Simulation summary

Calculations on substitutional gold on the rhodium site (AuRh) in Ga2RhRu [P4/mmm] (1 in 8) with BEEF-vdW (remark: doubtful: it includes the strain energy of another functional's geometry) yield a substitution energy E_sub of 1.3 eV. With SevenNet-0 (machine-learned potential), we obtain for substitutional phosphorus on the selenium site (PSe) (2-fold site) in Ag2TeSe4 [Pbam] (1 in 16) (remark: doubtful: it relaxed to a cell whose proportions differ from the given one's by over 8%) a substitution energy E_sub of 0.1 eV. Calculations on substitutional scandium on the calcium site (ScCa) (15-fold site) in Ga3Cu8Ca3 [P-1] (1 in 6) with r2SCAN+SOC (remark: doubtful: it includes the strain energy of another functional's geometry) yield a substitution energy E_sub of -0.6 eV. Calculations on substitutional aluminum on the zinc site (AlZn) in ZnPdHf2Ge2 [Pmc21] (1 in 4) with HSE06 yield a substitution energy E_sub of -0.3 eV. Calculations on substitutional sulfur on the nitrogen site (SN) in SnLa2CaN [P2/m] (1 in 6) with LDA (remark: doubtful: it includes the strain energy of another functional's geometry) yield a substitution energy E_sub of 0.2 eV. With HSE06, we obtain for Pt substituting for Ir (next to 12 Ir) in RuIr3 [P-6m2] (1 in 27) (remark: doubtful: it includes the strain energy of another functional's geometry) a substitution energy E_sub of 0.2 eV. Calculations on substitutional tellurium on the antimony site (TeSb) (site 1 of 2) in Ga4PAs2Sb [P3m1] (1 in 6) with PBEsol yield a substitution energy E_sub of 0.3 eV. With HSE06, we obtain for substitutional nickel on the palladium site (NiPd) in Pd2Ca2Sr [P4/mbm] (1 in 12) a substitution energy E_sub of 1.7 eV. With r2SCAN+rVV10+SOC, we obtain for substitutional scandium on the titanium site (ScTi) in Al3Ni2Ru2Ti [Cm] (1 in 4) a substitution energy E_sub of 0.2 eV. With HSE06, we obtain for substitutional rhenium on the zinc site (ReZn) (site 2 of 4) in 8H-ZnS [P63mc] (1 in 24) (remark: doubtful: it includes the strain energy of another functional's geometry) a substitution energy E_sub of 4.8 eV. Calculations on substitutional silver on the platinum site (AgPt) (next to 6 Zn) in Zn5Pt5La2 [Pmmm] (1 in 10) with HSE06 yield a substitution energy E_sub of 1.4 eV. With LDA, we obtain for Ba substituting for Rb in RbKCuAs [P21/m] (1 in 8) (remark: doubtful: it includes the strain energy of another functional's geometry) a substitution energy E_sub of 0.0 eV. Calculations on substitutional lead on the tin site (PbSn) (site 2 of 2) in Sn2TiZrSe8 [P3m1] (1 in 6) with r2SCAN+D3(BJ) yield a substitution energy E_sub of 1.1 eV. Calculations on substitutional molybdenum on the tantalum site (Mo_Ta) in NiV3Ta2 [R-3m] (1 in 8) with BEEF-vdW (remark: doubtful: it includes the strain energy of another functional's geometry) yield a substitution energy E_sub of 0.4 eV. With SevenNet-l3i5 (machine-learned potential), we obtain for substitutional lead on the aluminum site (PbAl) in AlZn2CuTe4 [I-42m] (1 in 5) a substitution energy E_sub of 1.1 eV. Calculations on substitutional gallium on the silicon site (GaSi) (site 2 of 3) in Sn3Si5Ge8 [I-4] (1 in 10) with r2SCAN yield a substitution energy E_sub of 0.0 eV. Calculations on substitutional tantalum on the hafnium site (TaHf) (site 2 of 2) in NbHf2TiO8 [Pmm2] (1 in 4) with SCAN+rVV10 (remark: doubtful: it includes the strain energy of another functional's geometry) yield a substitution energy E_sub of 2.9 eV. Calculations on substitutional nitrogen on the oxygen site (NO) in Pb3Zr5O [P63/mcm] (1 in 4) with PBEsol yield a substitution energy E_sub of 1.3 eV. With MACE-MPA-0 (machine-learned potential), we obtain for substitutional vanadium on the niobium site in Nb2TaC2 [R-3m] (1 in 14) a substitution energy E_sub of 0.1 eV. Calculations on substitutional selenium on the tin site (SeSn) in NaCl-type SnTe (1 in 16) with SevenNet-l3i5 (machine-learned potential) yield a substitution energy E_sub of 1.2 eV. Calculations on Na substituting for Cd in Cu2CdGeSSe3 [P1] (1 in 5) with optB86b-vdW (remark: doubtful: it includes the strain energy of another functional's geometry) yield a substitution energy E_sub of -0.6 eV. With r2SCAN+SOC, we obtain for Si substituting for Ge in Ni9Ge2As [P4/mmm] (1 in 8) a substitution energy E_sub of -0.7 eV. With r2SCAN+rVV10, we obtain for Ge substituting for Zn in Cu2ZnSnS4 [I-42m] (1 in 4) a substitution energy E_sub of 2.5 eV. Calculations on substitutional zinc on the magnesium site (ZnMg) in In3Pd4Mg [I4/mmm] (1 in 4) with HSE06 yield a substitution energy E_sub of 0.6 eV. Calculations on substitutional barium on the strontium site (BaSr) in CuSr2O3 [Immm] (1 in 10) with r2SCAN yield a substitution energy E_sub of 0.6 eV. With WC, we obtain for substitutional zinc on the indium site (ZnIn) in In2Ba2O5 [C2/c] (1 in 8) (remark: doubtful: it includes the strain energy of another functional's geometry) a substitution energy E_sub of 1.5 eV. With PBEsol, we obtain for Al substituting for Ga (next to 2 As and 2 Se) in AgGa3As2Se2 [P-4m2] (1 in 12) a substitution energy E_sub of -0.4 eV. With MACE-MPA-0 (machine-learned potential), we obtain for substitutional titanium on the selenium site (TiSe) in TeSeO4 [Cc] (1 in 4) a substitution energy E_sub of -6.5 eV. With r2SCAN+rVV10, we obtain for Te substituting for S (4-fold site) in MgV4S8 [F-43m] (1 in 32) a substitution energy E_sub of 1.6 eV. Calculations on substitutional hafnium on the calcium site (HfCa) (next to 4 As and 6 Pt) in PtCaAs [Pmc21] (1 in 8) with r2SCAN+rVV10+SOC (remark: doubtful: it includes the strain energy of another functional's geometry) yield a substitution energy E_sub of 1.0 eV. Calculations on substitutional hafnium on the tantalum site (HfTa) in Mo3W5Ta [P-1] (1 in 4) with MACE-MPA-0 (machine-learned potential) yield a substitution energy E_sub of 0.3 eV. Calculations on substitutional lutetium on the manganese site (LuMn) in SnMn3 [P63/mmc] (1 in 18) with PBEsol yield a substitution energy E_sub of 0.7 eV.